Calculated properties

crystal	symmetry	case	functional	remark	result
NiCo3BaO8	R-3m	Rh incorporated on the Ni sublattice, 1 in every 4 substituted	r2SCAN meta-GGA	-	lattice constant a 5.633 Å; lattice constant c 18.68 Å; mean distance from the doped site to its 6 nearest neighbours 1.973 Å; change in volume per atom 1.515 %
Ni6PdCo3	P21/m	Ag incorporated on the Pd sublattice, 1 in every 4 substituted	r2SCAN meta-GGA	-	density of states within about 0.4 eV of the Fermi level 0.957 states/eV per atom; spin polarisation near the Fermi level -70.69 %; net spin moment of the cell 40.46 μB; largest spin moment on one atom 2.037 μB
TiNi5	Cmmm	-	DFT (PBEsol)	-	bulk modulus 220 GPa
hexagonal Mg3BN3	-	Pt incorporated on the Mg sublattice (3-fold site), 1 in every 24 substituted	r2SCAN meta-GGA	-	lattice constant a 3.522 Å; lattice constant c 16.17 Å; mean distance from the doped site to its 3 nearest neighbours 2.080 Å; change in volume per atom 0.330 %
Ca3SrSi2	Pmc21	-	B3PW91	-	calculated band gap 1.27 eV
SnSiS2Te2	P21	-	DFT-LDA	-	formation energy -0.26 eV/atom
Zn3Hg2S4Se	Cm	-	Stillinger-Weber (force field)	-	bulk modulus 74 GPa
B1 InN	-	Ga incorporated on the In sublattice, 1 in every 16 substituted	r2SCAN+rVV10	-	substitution energy 0.04 eV
Sn12SrNa10	I-43m	K incorporated on the Na sublattice (4-fold site), 1 in every 20 substituted	PET-OMat-S+D3(BJ) (machine-learned potential)	-	substitution energy -0.06 eV
Sn5Ge2Si5	P3m1	P substituting for Si (site 5 of 5), 1 in 15	r2SCAN meta-GGA	-	substitution energy 0.45 eV
ZnNaKO2	C2/c	(001) face, 4.4 Å slab	HSE12	-	calculated band gap 3.43 eV
TaNbCAs	P-6m2	Ga substituting for As (next to 6 Nb), 1 in 8	AM05	doubtful: it includes the strain energy of another functional's geometry	substitution energy 0.56 eV
PdRh2Ru	R-3m	(11-20) face, 4.0 Å slab	HSE12	-	work function 4.01 eV
Zn2Cr3AlSe8	R-3m	-	HSE06 hybrid DFT	-	density 5.337 g/cm³; mean distance to the nearest neighbour 2.488 Å; lattice constant a 7.471 Å; lattice constant c 18.26 Å; mean distance from Zn to its 4 nearest neighbours 2.468 Å
Ge2Sb2SeTe4	Cm	(010) face, 5.9 Å slab	HSEsol	doubtful: it includes the strain energy of another functional's geometry	surface energy 0.09 J/m2
In9Rh2Ba	P6/mmm	Cd incorporated on the In sublattice (10-fold site), 1 in every 18 substituted	r2SCAN meta-GGA	-	substitution energy 0.07 eV
RhSrKH6	F-43m	(110) face, 5.4 Å slab	r2SCAN+D3(BJ)-ATM	-	electron affinity 1.26 eV
D88 Zr5Si3	-	Ag incorporated on the Zr sublattice (8-fold site), 1 in every 20 substituted	AM05	doubtful: it includes the strain energy of another functional's geometry	substitution energy 2.12 eV
Ga3In3PSb5	Cm	neutral P antisite on the Sb site (site 4 of 5), vs. pure elements, 36 atoms/cell	r2SCAN meta-GGA	-	formation energy -0.27 eV
V2NiS4	C2/m	(001) face, 15.6 Å slab	AM05	-	work function 5.09 eV
Ta7Fe6	R-3m	(10-11) surface, 12.5 Å film	r2SCAN meta-GGA	-	density of states within about 0.2 eV of the Fermi level 0.857 states/eV per atom; spin polarisation near the Fermi level 8.29 %; largest spin moment on one atom 3.029 μB
Al2Ti2Hf	P4/mbm	(100) face, 14.7 Å slab	HSE06 hybrid DFT	doubtful: it includes the strain energy of another functional's geometry	surface energy 2.11 J/m2
Cu2MgBa	P63/mmc	(10-10) face, 7.8 Å slab	HSE12	doubtful: it includes the strain energy of another functional's geometry	surface energy 0.83 J/m2
LiNaTe	P-62m	-	r2SCAN+D4	-	formation energy -1.14 eV/atom